Computed values

crystal	space group	system	theory	remark	electron effective mass m* [mₑ]	experiment
KGaGeO4	P6_3	-	PBEsol	-	0.39	-
thortveitite-type zinc pyrovanadate	-	-	PBE	doubtful	1.38	-
Y2HfGeO7	Cm	at p = 7.5 GPa	r2SCAN+rVV10	-	0.60	-
half-Heusler ScPdSb	F-43m	-	LDA	doubtful: the gap is so narrow that the bands may be inverted	0.85	-
SnWO5	I4mm	-	PBEsol	doubtful	1.09	-
thortveitite-type magnesium pyroarsenate	-	-	PBE	-	0.40	-
hafnium silicate	F-43m	-1% equibiaxial strain in (111)	PBE	-	0.65	-
Sb2SSeI2	Pmn2_1	uniaxially strained by -2.4% along [010]	PBE+D4	-	0.32	-
InAlO3	R32	-	LDA	-	0.25	-
Ge3Si3N8	R3	-	PBE	-	0.34	-
GeSiO4	C2	uniaxially strained by +3% along [001]	GLLB-SC	-	0.70	-
LaY3O6	R3	+2.4% biaxial strain in the (0001) plane, other dimensions held	PBE	-	0.54	-
vanadyl arsenate	P-1	(001)-plane biaxial strain: +3%, cell clamped out of plane	GLLB-SC	doubtful	5.82	-
K2BaGeO4	I-4	-	WC	-	0.44	-
Hg2ZnTe3	C2	-1% equibiaxial strain in (001)	GLLB-SC	-	0.24	-
CaAl2ZrO6	R32	-	PBE	-	1.81	-
Ga2AlAs3	P3m1	on the lattice of Ga2AlP3	PBE+D3(BJ)	-	0.33	-
In2GaP3	Imm2	uniaxially strained by -1.6% along [010]	PBE	-	0.08	-
Mg5ZnO6	C2/m	+1.5% biaxial strain in the (010) plane, other dimensions held	revPBE+D3(BJ)	-	0.32	-
Zr2BiAs3S12	Pm	-	PBE	doubtful	1.19	-
AgGaSeTe	Cc	+1.2% equibiaxial strain in (001)	GLLB-SC	-	0.07	-
15R-zinc sulfide	-	uniaxially strained by -1.2% along [11-20]	PBEsol	-	0.17	unstrained ZnS (hexagonal (C6v)): electron mass 0.28 m_e (single crystal)
SrFe2HfO6	R3	(0001)-plane biaxial strain: +3%, cell clamped out of plane	r2SCAN	doubtful	5.38	-
SnSi2O6	C2	-	PBEsol	-	0.56	-
YScInN3	Imm2	on the lattice of YScGaN3	PBEsol	-	0.36	-
thallium chloride	F-43m	-	r2SCAN	-	0.70	TlCl (Pm-3m): electron mass 0.56 m_e (polaron mass, low temperature, cyclotron resonance)
SnSiO4	Cmmm	-	PBE+U	-	0.26	-
In5GaSe6	-	sheet, +1.5% biaxial strain in its plane	PBE+D3(BJ)	-	0.18	-
Cd6Se5Te	Cm	-	LDA	doubtful: the gap is so narrow that the bands may be inverted	0.04	-
ZnZrI6	R3	-	GLLB-SC	-	0.69	-
In3Sc3B2N8	P3m1	-	PBE	-	0.19	-
Pb2LaTaO6	C2/m	-	PBEsol	-	0.36	-